First-principles data

Formula, Symmetry, Theory, Cell volume per atom [Å^3/atom]
Ce6WO12, "R-3, no. 148", r²SCAN, 15.2
ZnNiSi2O6, "C2/c, no. 15", r²SCAN, 10.7